reaction of adsorbed MoO<sub>2</sub>Cl<sub>2</sub> with adsorbed BH<sub>2</sub> to form adsorbed MoO<sub>2</sub>Cl and BH<sub>2</sub>Cl on Mo(111)
functional: optB88-vdW//rev-vdW-DF2
remark: the same calculation in rev-vdW-DF2 missed its lab check; the saddle has no imaginary mode on a rigid slab; the barrier may be too low, as DFT didn't follow the whole path; the saddle is mainly another motion than the bond's breaking
E<sub>a</sub> relative to separately adsorbed reactants: 1.61 eV

reaction Ru(cymene)* + O* → Ru(cyclo[C(CH(CH2)(CH3))CHCHC(CH3)CHCH])* + OH* on Ru(10-15), cymene: p-cymene
functional: RPBE//rev-vdW-DF2
E<sub>a</sub> relative to separately adsorbed reactants: 1.55 eV